| Crystal | System | Theory | Remark | Result |
|---|---|---|---|---|
| amorphous SiO2 with 4.1 OH per nm² | reaction O-H* + HfCpCl3 → O-Hf(C5H5)Cl2* + HCl (HfCpCl3 = trichloro(cyclopentadienyl)hafnium) at a full inhibitor layer of acetic acid (bound by AcOH + OH* → C2H3O2* + H2O; 3.4 per nm²), less one molecule per cell,, 1.45 nm² cell | r2SCAN+rVV10 | not checked against measurements; one patch of a glass that a learned potential made; the slab has a lower form | E_TS − E(separated reactants) -0.26 eV; energy barrier with respect to the adsorbed state 0.68 eV; shift of the transition-state energy by the inhibitor, inhibited less uninhibited surface, each at its best site 0.16 eV; reaction energy from the separated reactants to the adsorbed products -0.47 eV; ΔE_r for non-interacting reactants going to non-interacting products -0.12 eV |
| amorphous Si3N4 with 4.3 NH2 and 4.3 NH per nm² | reaction C11H19O2* + H2 → Hthd + H* at a full inhibitor layer of 2,2,6,6-tetramethyl-3,5-heptanedione (enol) (bound by Hthd + NH2* → C11H19O2* + NH3; 1.7 per nm²), 1.16 nm² cell | ωB97M-V//r2SCAN+rVV10 | r2SCAN+rVV10 missed its lab check on layers' densities and losses; crowded by its periodic images; its edge-sharing tetrahedra may be unusually reactive; one patch of a glass that a learned potential made; the slab has a lower form | E_TS − E(separated reactants) 2.01 eV; largest step barrier relative to a minimum on the path 1.91 eV |
| amorphous HfO₂ surface with an OH density of 6.7 nm⁻² | reaction O-H* + HfCl4 → O-HfCl3* + HCl at a full inhibitor layer of butylamine (bound by BuNH2 + OH* → C4H10N* + H2O; 4.2 per nm²), less one molecule per cell,, 1.19 nm² periodic slab model | HSE06-D3(BJ)//r2SCAN+rVV10 | not checked against measurements; an unconfirmed saddle; one patch of a glass that a learned potential made | E_TS − E(separated reactants) -1.09 eV; energy barrier with respect to the adsorbed state 1.14 eV; shift of the transition-state energy by the inhibitor, inhibited less uninhibited surface, each at its best site 0.67 eV |
| bare Ru(0001) surface | reaction Hf(OtBu)4 → Hf(OtBu)3* + OtBu* (Hf(OtBu)4 = tetrakis(tert-butoxo)hafnium) at a full inhibitor layer of butanethiol (bound by BuSH → C4H9S* + ½ H2; 5.7 per nm²), less one molecule per cell,, 1.57 nm² periodic slab model | rev-vdW-DF2//r2SCAN+rVV10 | not checked against measurements; from a constrained structure, not a true saddle; the inhibitors move aside, over an unknown barrier | E_TS − E(separated reactants) 6.39 eV; energy barrier with respect to the adsorbed state 7.11 eV; shift of the transition-state energy by the inhibitor, inhibited less uninhibited surface, each at its best site 8.05 eV |
| amorphous Al₂O₃ surface with an OH density of 7.2 nm⁻² | reaction [C4H10O3P]* + Ru(tmm)(CO)3 → [C4H10O3P]Ru(tmm)(CO)2* + CO (Ru(tmm)(CO)3 = tricarbonyl(trimethylenemethane)ruthenium) at a full inhibitor layer of butylphosphonic acid (bound by BuPO3H2 + OH* → PC4H10O3* + H2O; 5.4 per nm²), less one molecule per cell,, 1.11 nm² periodic slab model | r2SCAN+rVV10 | not checked against measurements; one patch of a glass that a learned potential made; the reference layer relaxed to a lower form; the slab has a lower form | E_TS − E(separated reactants) 1.13 eV; energy barrier with respect to the adsorbed state 1.73 eV; reaction energy from the separated reactants to the adsorbed products 0.95 eV; ΔE_r for non-interacting reactants going to non-interacting products 1.24 eV |
| bare W(110) | reaction [CH3S]* + Hf(NMe2)4 → NMe2* + [CH3S]Hf(NMe2)3 (Hf(NMe2)4 = tetrakis(dimethylamido)hafnium) at a full inhibitor layer of methanethiol (bound by MeSH → CH3S* + ½ H2; 8.1 per nm²), 1.48 nm² cell | rev-vdW-DF2//r2SCAN+rVV10 | not checked against measurements; from a constrained structure, not a true saddle | E_TS − E(separated reactants) 4.78 eV; energy barrier with respect to the adsorbed state 5.41 eV |
| bare Mo(110) | reaction Hf(NMe2)4 → Hf(NMe2)3* + NMe2* (Hf(NMe2)4 = tetrakis(dimethylamido)hafnium) at a full inhibitor layer of ethanol (bound by EtOH → C2H5O* + ½ H2; 5.9 per nm²), less one molecule per cell,, 1.54 nm² cell | rev-vdW-DF2//r2SCAN+rVV10 | not checked against measurements; the inhibitors move aside, over an unknown barrier; the reference layer relaxed to a lower form | E_TS − E(separated reactants) 2.24 eV; energy barrier with respect to the adsorbed state 2.79 eV; shift of the transition-state energy by the inhibitor, inhibited less uninhibited surface, each at its best site 4.98 eV |